Calculated properties

hydroxylated m-HfO2(-111) surface (OH coverage: 2.3 nm⁻² terminal, 2.3 nm⁻² bridging), band of the antisymmetric C-H stretch of CH3 bonded to C (2 modes per cell) at the reacting site after the step O-H* + Ru(EtCp)(dmpd) → O-Ru(EtCp)* + Hdmpd (dmpd = 2,4-dimethylpentadienyl), supercell cross-section 1.3 nm² by rev-vdW-DF2 (remark: not checked against measurements; the product may have lower forms) → infrared intensity I_⊥ (per cell, field perpendicular to the surface plane) 1.7 km/mol
monoclinic ZrO2, Nb_Zr-O_i complex, charge 0, spin 1/2, about C1 symmetry, nucleus: Nb with 7 O at 1.92 to 2.39 Å, part of the defect, 3.72 Å from the atom with the most spin by PBEsol on HSE06 geometries (remark: this charge is never the stable one) → Voronoi atomic spin population ρ 0.000 electrons
rutile SnO2 (P4_2/mnm), Ni_Sn, charge -1, spin 3/2, about D2h symmetry, nucleus: Sn with 6 O at 2.05 to 2.09 Å, 3.67 Å from the atom with the most spin, mean of 4 alike by PBEsol on HSE06 geometries (remark: the ground state is unsure) → Voronoi atomic spin population ρ 0.003 electrons
4H-SiC (P6_3mc), Sc_Si-O_i complex, 4H polytype, charge -3, Cs symmetry, atom: the defect's O, with 3 Si and 1 Sc as neighbours by PBEsol at r2SCAN's lattice → Einstein frequency along the stiffest axis (all other atoms fixed) 648 cm-1
hexagonal La2O3 (P-3m1), Al_La-F_O complex, charge 0, spin 1/2, on the O site with 6 La at a mean 2.73 Å, about C1 symmetry, nucleus: F with 5 La at 2.56 to 2.91 Å and 1 O at 2.94 Å, part of the defect, 2.72 Å from the atom with the most spin by PBEsol on HSE06 geometries (remark: the cell is far too small for this state; in a test radical the isotropic part was over 25% off the all-electron value) → isotropic part of the fluorine-19 hyperfine coupling 7.57 MHz, anisotropic hf coupling A_aniso of ¹⁹F (A∥ = A_iso + 2A_aniso) 0.40 MHz
otherwise hydrogen-covered silicon (110) face, band of the Si-H stretch of SiH bonded to Ge and two Si (one mode per cell) beside the reacting site before the step BH3(g) → BH2* + H* (at two bonded surface atoms (bare Ge and bare Ge)), supercell cross-section 1.3 nm² by rev-vdW-DF2 → mean bond length ⟨r⟩ of the stretching bonds 1.511 Å
Rh(CH2CHCH2)3* → Rh(CH2CHCH2)2* + CH2CHCH2* on CO-precovered Rh(211) (7.3 CO/nm²), cell cross-section 1.78 nm^2 by RPBE//rev-vdW-DF2 (remark: any barrier to entering the layer is left out) → transition-state energy relative to the gas-phase reactant 1.73 eV
GaN, Be_Ga-F_N complex, charge -1, atom: Be with 1 F at 1.63 Å and 3 N at 1.75 to 1.82 Å, part of the defect by r2SCAN ΔSCF (remark: such values missed their lab check, which had only other elements) → Be 1s core-level shift with respect to Be_Ga in the -1 charge state 0.40 eV
gaseous SF, name: sulfur monofluoride by G0W0@ωB97X-D3(BJ)//ωB97X-D3(BJ) (remark: not checked against measurements) → binding energy of occupied level 7, counted from the highest, with levels of like energy grouped 17.5 eV, binding energy of occupied level 8, counted from the highest, with levels of like energy grouped 17.6 eV, binding energy of occupied level 9, counted from the highest, with levels of like energy grouped 22.8 eV, binding energy of occupied level 10, counted from the highest, with levels of like energy grouped 23.7 eV, binding energy of occupied level 11, counted from the highest, with levels of like energy grouped 38.6 eV
non-crystalline Ga-Zn oxide of metal composition Ga:Zn = 1:5, O atom (bonded to 1 Ga and 3 Zn; 3.51 Å from the defect) at interstitial H (charge +1; as a hydroxyl; nearest metals Ga at 2.4 Å, Zn at 2.4 Å, Zn at 2.5 Å, Ga at 2.6 Å and Zn at 2.7 Å) by HSE06 on r2SCAN geometries (remark: such values missed their lab check; a learned potential made the glass) → ¹⁷O quadrupole coupling constant (C_Q) -2.17 MHz
ordered Hf0.5Zr0.5O2 (Pc), Al_Zr-Y_Hf complex, polar orthorhombic phase, Hf and Zr in alternate (001) planes, charge -1, spin 1/2, about C1 symmetry, nucleus: O with 1 Al at 1.92 Å, 1 Zr at 2.40 Å and 1 Y at 2.43 Å, with the most spin by hybrid DFT (HSE06) (remark: this charge is never the stable one) → isotropic ¹⁷O hyperfine constant A_iso -49.4 MHz, A_dip(¹⁷O) (A∥ = A_iso + 2A_dip) -124 MHz, e²qQ/h for ¹⁷O -13.6 MHz, η 0.31, Voronoi atomic spin population ρ 0.820 electrons, s-orbital spin population in the atom's PAW sphere 0.012 electrons
hydroxylated wurtzite ZnO(0001) surface with 5.6 OH per nm² in bridge sites, O atom (in ClHOSn; bonded to H and Sn, and to Zn of the surface; donating an H bond to O) of the adsorbed product of the step O-SnCl3* + H2O → O-SnCl2(OH)* + HCl (earlier: SnCl4 binds at O-H and loses Cl as HCl), θ = 0.92 nm⁻² by r2SCAN ΔSCF on r2SCAN+rVV10 geometries (remark: its lab check passed, but had no case like this; the slab has an unscreened polarization field; the slab's own field lowers the top's lines by roughly 0.2 eV against the substrate's; the product may have lower forms) → O 1s BE (vs. E_vac of the adsorbate-free surface, one-point calibration to experiment) 534.44 eV, O 1s core-level shift with respect to the substrate line 1.16 eV, O 1s BE shift from the substrate line (initial-state part only) 0.23 eV
gaseous TaH2Cl, name: chlorodihydridotantalum by G0W0@ωB97X-D3(BJ)//ωB97X-D3(BJ) (remark: not checked against measurements) → binding energy of occupied level 7, counted from the highest, with levels of like energy grouped 14.0 eV, binding energy of occupied level 8, counted from the highest, with levels of like energy grouped 25.1 eV
α-cristobalite SiO2(101) with 4.9 single silanols per nm², band of the O-H stretch of weakly hydrogen-bonded OH bonded to Si (one mode per cell) at the reacting site before the step O-Ru(C5H5)* + H2O → O-Ru(OH)* + CpH (earlier: RuCp2 binds at O-H and loses Cp as CpH), 1.6 nm² cell by DFT (PBEsol) (remark: not checked against measurements; rough, from few k-points) → in-plane IR intensity per cell (x + y) 600 km/mol
gas-phase dissociative ionization e⁻ + ScH(NMe2)2 → ScH(NMe2)⁺ + NMe2 + 2 e⁻ by r2SCAN-D4//ωB97X-D3(BJ) (remark: not checked against measurements) → reaction threshold energy from thermochemistry at 0 K 9.44 eV
fluorine ingress at the Si/Ti-terminated (0001) face of Ti5Si3, θ_F = 4.2 nm⁻² (2 atoms/cell), least-bound atom, IS: lowest subsurface minimum at depth ≤ 2.15 Å, FS: lowest minimum at depth 2.15–4.3 Å, rest of the adlayer still adsorbed by RPBE on rescaled rev-vdW-DF2 geometries (remark: not checked against measurements; run without spin, though it may be magnetic) → E_a (overall, without ZPE) 1.40 eV
β-Ga2O3, Rh_Ga, Ga site surrounded by 6 O atoms averaging 2.00 Å away, m_tot(q = +2) = 2 μB, m_tot(q = +1) = 1 μB by r2SCAN + one-dimensional multiphonon theory with HSE06 coupling (remark: one charge would lose its carrier to a band; the host also self-traps holes; the repulsion is overstated; such values missed their lab check badly, and real capture can be far faster) → direct multiphonon hole capture cross-section at 300 K, charge state +1 1.8e-24 cm²
ordered ZnSe0.25S0.75 (P-43m), N_S, alloy with ordered site occupancies by hybrid DFT (HSE06) (remark: not converged with the cell's size; a charge may not be stable; the host's gap may be too narrow; not checked against measurements) → E(+/0) - E_VBM 0.03 eV, E_CBM - E(+/0) 3.00 eV
bilayer of MoSSe (Se-Mo-S from the bottom) on MoSSe (S-Mo-Se from the bottom) sliding from AbA BcB to AbA CaC stacking, anion sites in capitals, lowest plane first, at a biaxial strain of +4% by optB86b-vdW (remark: not checked against measurements; sensitive to the choice of valence shells) → binding energy per area between adjacent layers 24.25 meV/Å², barrier to relative in-plane translation of the layers 17.97 meV per unit cell, sliding energy barrier per unit area 1.845 meV/Å², peak shear stress between the layers 482 MPa
rutile GeO2 (P42/mnm), N on O's site next to interstitial H, charge 0, Cs symmetry, local vibrational mode: the 2nd highest of 3, a bend or wag of H across its bond to N by RPBE at r2SCAN's lattice → harmonic vibrational wavenumber 1327 cm-1
cleavage of chlorine from surface-bound SiBrCl, with SiBr and Cl both staying adsorbed, on Mo5Si3(110) terminated by silicon by rev-vdW-DF2 → chlorine-silicon distance in the activated complex (bond being broken) 3.03 Å, transition-state imaginary-mode wavenumber with immobile slab atoms, sign dropped 79 cm-1, Bader charge on the adsorbate in the transition state (net) -0.68 e, ZPVE correction to the forward barrier height -0.01 eV
ZnEt2 adsorbed on bare amorphous Al2O3, undissociated, 0.90 molecules/nm² by RPBE-D3//r2SCAN+rVV10 (remark: not checked against measurements; one small patch, and a learned potential made the glass; at best metastable, as a reacted form is lower in r2SCAN+rVV10; a bond of the surface opens) → E_ads (negative for stable adsorption) -1.20 eV
rutile TiO2, Mo_Ti, charge 0, spin 1, about C2h symmetry, nucleus: Mo with 6 O at 1.97 to 2.05 Å, part of the defect and with the most spin by DD-PBE0 on HSE06 geometries (remark: not checked against measurements) → eQV_zz/h for ⁹⁵Mo 3.71 MHz
ordered Ga0.5Al0.5Sb (P-4m2), Gd_Al, alloy with ordered site occupancies by r2SCAN+rVV10 with HSE06 band edges → stable dopant charge state q (the only one) 0.00 e